Calculated properties

anatase (titanium dioxide), substitutional Fe impurity at the Ti site, in its lowest form at each charge by DD-r2SCAN (remark: the supercell may bias an open shell's anisotropy; not checked against measurements) → lowest diagonal component of the elastic dipole tensor in its principal axes, for charge state -2 and a Fermi level at the valence band edge (positive if it swells the crystal) 2.6 eV, P2 (principal elastic dipole components ordered P1 ≤ P2 ≤ P3, positive = expansive), q = -2, EF = E_VBM 11.0 eV, maximum principal elastic dipole, charge -2, EF − E_VBM = 0 (positive for expansion) 11.0 eV
Pb segregated to a substitutional site at the Σ5 (210)[001] STGB in fcc Cu, one Pb atom per 0.14 nm² of boundary, pulled along its normal at 0 K with the lateral lattice held, 30-site bicrystal 3.6 Å across at its narrowest with boundaries 12 Å apart, strain counted from the clean bicrystal's length by r2SCAN → distance between the Cu-Cu neighbours that the load stretches most (at 0% strain) 2.51 Å, largest void radius at 0% strain (measured to the nearest nucleus) 2.2 Å
B-doped GaAs (F-43m, 6.25% of Ga sites substituted, 1.4×10²¹ cm⁻³), periodic array of neutral dopants, at the undoped r2SCAN lattice, no spin-orbit coupling by LAK on r2SCAN geometries (remark: not checked against measurements) → electron–dopant scattering potential (rms matrix element × cell volume) for states 1.11 Å⁻¹ apart and 0.41 eV from the band edge 33 eV Å³
Si(111) terminated with one Cl per outermost Si atom, etch step (*Si)2SiCl2 + Cl(g) → (*Si)SiCl3 + *Si• (Cl• breaking the Si-Si back bond; once the site has reacted with 1 Cl2), 1.15 nm² cell by RPBE//r2SCAN+rVV10 (remark: not checked against measurements; an adsorbed atom starts beneath the surface; includes the strain of a crowded layer; without the halogen atom's spin-orbit coupling) → energy of adsorption before the reaction step (negative if bound) -0.15 eV
Mn occupying Ru sites at a symmetric tilt boundary in CsCl-type RuAl (Σ = 5, boundary plane (310), tilt axis [001]), 3.55 solute atoms per nm² by r2SCAN + Landauer transport (remark: this method missed its lab check on pure metals' clean boundaries; what a magnetic solute adds depends strongly on the functional; may not be converged) → segregation-induced change in GB specific resistance -0.060 fΩ m², specific resistance (resistance × area) 2.33 fΩ m², mean reflection coefficient for electrons 75.3 %, Landauer conductance divided by cross-sectional area 0.3230 ×10¹⁵ S/m²
Ga,Nb-codoped polar orthorhombic Hf0.5Zr0.5O2 (Pca2₁) with 12.5% Ga and 12.5% Nb on the cation sites, stress-free, one quasi-random Hf12Zr12Ga4Nb4O64 cell by LDA (remark: not checked against measurements) → tr(ε∞)/3 5.50
decomposition of surface-bound HCHO to surface-bound HCO and hydrogen adatom on Ru(10-15) by rev-vdW-DF2 → dTS(C-H), breaking bond 1.60 Å, magnitude of the TS imaginary frequency with the slab atoms held fixed 576 cm^-1, net Bader charge of the adsorbate at the transition state -0.45 e, zero-point energy correction to the forward activation energy -0.12 eV
non-polar Pbcn phase of HfO2 with 6.25% of the cations replaced by Sm and 1.56% of the O sites vacant for charge compensation, stress-free, one quasi-random Hf30Sm2O63 cell by HSE06 on r2SCAN+rVV10 geometries (remark: not checked against measurements) → E − E_Pca2_1 32.9 meV per formula unit
a-InGaZnO (In:Ga:Zn = 1:2:1), O atom (bonded to 1 In, 1 Ga and 1 Zn; 2.72 Å from the defect) at an O vacancy holding two H (charge +2; as one H on metal and a hydroxyl; the missing O was bonded to 1 In, 2 Ga and 1 Zn; nearest metals Zn at 1.8 Å, In at 2.0 Å, Ga at 2.4 Å, Ga at 2.8 Å and Ga at 3.2 Å) by HSE06 on r2SCAN geometries (remark: such values missed their lab check; a learned potential made the glass; includes a lasting rearrangement of the glass) → electric quadrupole coupling constant C_Q of the O-17 nucleus 5.38 MHz
amorphous SiO2 with 4.1 OH per 100 Å² of surface, reaction [C2H3O2]* + MoO2Br2 → Br* + [C2H3O2]MoO2Br at a full inhibitor layer of acetic acid (bound by AcOH + OH* → C2H3O2* + H2O; 3.4 per nm²), 1.45 nm² cell, gas at 10 Pa by transition-state theory on ωB97M-V//r2SCAN+rVV10 (remark: not checked against measurements; a higher saddle may lie on the way; an unconfirmed saddle; one patch of a glass that a learned potential made; the slab has a lower form; with estimated vibrations) → log10 of the forward rate constant from the adsorbed state (s⁻¹) at 400 °C -0.7
dissociative electron ionisation of an isolated YHCl2 molecule giving neutral YCl2, H⁺ and 2 outgoing electrons by PBE0-D3(BJ)//ωB97X-D3(BJ) (remark: not checked against measurements) → thermochemical onset at 0 K 16.50 eV
a-InGaZnO (In:Ga:Zn = 1:1:4), O atom (bonded to 1 Ga and 2 Zn; 3.94 Å from the defect) at an O vacancy (charge +2; the missing O was bonded to 1 In and 3 Zn; nearest metals Zn at 1.9 Å, Zn at 2.1 Å, In at 2.2 Å, Zn at 2.5 Å and Zn at 3.6 Å) by r2SCAN (remark: such values missed their lab check; a learned potential made the glass) → electric quadrupole coupling constant C_Q of the O-17 nucleus 5.03 MHz, η (EFG) 0.31
gas-phase dissociative ionization e⁻ + SnMe3(Me-amd) → SnMe3⁺ + Me-amd + 2 e⁻, Me-amd: N,N'-dimethylacetamidinato by ωB97M-V//ωB97X-D3(BJ) (remark: not checked against measurements) → thermochemical onset at 0 K 9.45 eV
hexagonal cadmium selenide (P6_3mc), 1/3[-12-10](10-10) slip, between atomic planes 2.51 Å apart by HSE06 on r2SCAN geometries (remark: not checked against measurements) → γ_usf, relaxed parallel as well as perpendicular to the slip plane 485 mJ/m²
gaseous Zn(iBu), name: isobutylzinc by ωB97X-D3(BJ) → energy of zero-point vibrations 3.287 eV
4H-silicon carbide (P6_3mc), W at an interstitial site, net spin 1 μB at charge +1 and 0 μB at charge 0 by r2SCAN (remark: from an extrapolated curve; such barriers missed their lab check, and real ones can be far lower) → classical thermal barrier for hole capture from the 1D configuration-coordinate model, starting charge state 0 0.93 eV
monoclinic InAl7N8 (Cm), Cl at an interstitial site, an ordered alloy by DD-RSH-CAM → nearest-neighbor Cl-N distance (charge state +1) 1.66 Å, nearest-neighbor Cl-N distance (charge state 0) 2.06 Å, nearest-neighbor Cl-Al distance (charge state -1) 2.08 Å
free-standing (111) slab of polar orthorhombic (Pca21) HfO2 with 5 cation layers, polar axis c, with 4 H2O taken up on each face per 45 Å² cell by one-shot HSE06 on r2SCAN+rVV10 orbitals and geometries (remark: this method missed its lab check; some molecules are loosely bound and turn easily; sensitive to the arrangement of H; the k-mesh can miss a band edge) → IP (bulk VBM, P⁺ surface) 5.74 eV, ionization energy from the bulk VBM at the negative polar surface 7.50 eV
HfSiO4 (I41/amd), Y on Hf's site, with the pure elements as reservoirs by r2SCAN with HSE06 band edges (remark: not checked against measurements) → formation energy with the Fermi level at midgap 0.27 eV, lowest-formation-energy charge state at midgap -1 e
Mo(CO)3 surface species on a Mo5Si3(110) slab with silicon termination by RPBE//rev-vdW-DF2 (remark: the same calculation in rev-vdW-DF2 missed its lab check) → energy of formation from Mo(s), CH4(g), H2O(g) and H2(g) 5.30 eV
the first transition state in the aqueous cleavage of the Si-N bond of Si(NH2)F2-N(SiH3)2 (a cluster model of silicon nitride) by H3PO4, 3 further explicit waters, etchant at 1 mol/L, associative path; at this point: Si-O forms and H transfer by B3LYP-D4/C-PCM → length of the Si–N bond to the leaving group 1.718 Å, magnitude of the unstable-mode frequency 71 cm^-1, silicon–oxygen separation along the forming bond 2.206 Å, angle between the incoming and leaving groups at the reaction center 85 deg
cubic Al2Sc (Fd-3m), Al on the Sc site by RPBE + dilute-defect thermodynamics (remark: not checked against measurements) → effective E_f of the defect in stoichiometric material at low T 1.39 eV
gas-phase electron-impact dissociative ionization e + ZrH4 → ZrH3⁺ + H + 2e by r2SCAN-D4//ωB97X-D3(BJ) (remark: not checked against measurements) → thermochemical onset at 0 K 10.49 eV
pair of neutral Se and Pd atoms in vacuum, lowest electronic state found, positive if the Pd end is positive by scalar-relativistic r2SCAN → electric dipole moment at an internuclear distance of 1.4 Å 0.72 D, electric dipole moment at an internuclear distance of 1.5 Å 1.06 D, electric dipole moment at an internuclear distance of 1.6 Å 1.32 D, electric dipole moment at an internuclear distance of 1.8 Å 1.72 D, electric dipole moment at an internuclear distance of 2 Å 2.03 D
monoclinic (P21/c) ZrO2 with Al on 6.25% of the cation sites, compensating vacancies on 1.56% of the O sites and uncompensated vacancies on 1.56% of the O sites, stress-free, one quasi-random Zr30Al2O62 cell by PBEsol (remark: not checked against measurements) → shortest lattice parameter of the pseudocubic cell 5.126 Å, pseudocubic lattice parameter bpc, with apc ≤ bpc ≤ cpc 5.172 Å, longest cell edge in the pseudocubic setting 5.282 Å
Ti single atom + V_S(top) + V_S(bottom), same column, in free-standing 1H-TaS2 monolayer by r2SCAN+rVV10 on rev-vdW-DF2 geometries (remark: this method missed its lab check; noisy, as this method makes the sheet falsely magnetic) → Eb at the lowest-energy site, relative to the free atom (positive = bound) 5.64 eV, energy of the transition state for crossing the sheet, with the free atom as zero -2.60 eV, energy at the global minimum site vs. adatom on the pristine sheet 0.15 eV, energy difference between the penetration transition state and an adatom on the pristine sheet, positive if the transition state is higher 3.18 eV
gaseous CdI⁺, singlet, cation of: cadmium monoiodide by ωB97X-D3(BJ) → energy of zero-point vibrations 0.015 eV, harmonic vibrational wavenumber 239 cm^-1
amorphous Al2O3 with an unpassivated surface, reaction AlCl3(py)2* + 3 H* (on O) → Al vacancy holding 3 H + AlCl3(py)2(g) (py = pyridine) at a top Al atom (originally bonded to 3 O), 1.11 nm² cell by rev-vdW-DF2//r2SCAN+rVV10 (remark: not checked against measurements; a state may be metastable; crowded by its periodic images; one patch of a glass that a learned potential made) → energy required for desorption of the etch product 2.17 eV
NbAs (I41md), free-standing 1.29 nm diameter [110] nanowire, 36 atoms per repeat, as Nb18As18 by PBEsol on rescaled r2SCAN geometries (remark: this method missed its lab check on elements' work functions; partly reconstructed from the ideal cut) → electron work function 4.50 eV
stepped Ir(211) with one Ir atom at a depth of 0.7 Å replaced by Mn by BEEF-vdW on rescaled rev-vdW-DF2 geometries (remark: the same calculation in rev-vdW-DF2 missed its lab check on pure metals) → substitutional defect formation energy E_f (μ_Mn from the isolated atom, μ_Ir from the elemental solid) -4.12 eV, energy of the impurity at this site relative to the same kind of site 4.6 Å deep (negative means more stable here) -0.22 eV
substitutional F at the O site in amorphous InGaZnO4, Fermi level at the conduction band minimum, against ½F2 and ½O2 by HSE06 (relaxed in HSE06) (remark: a learned potential made the glass; not checked against measurements; some sites trap no further electrons; some of its traps are shallow in r2SCAN, and may ionise in a larger cell) → standard deviation of the formation energy over sites, charge state -1 0.71 eV
ZnO in the wurtzite structure, (0001) film at 0% biaxial strain, lowest unconstrained path found for polarization reversal in 48 formula units by HSE06 on r2SCAN+rVV10 geometries (remark: not checked against measurements) → barrier height for polarization switching 60.4 meV per formula unit